Simulation summary

## Ti2Co3Al3 (P4mm)
GAM results
density of states within about 0.2 eV of the Fermi level: 0.637 states/eV per atom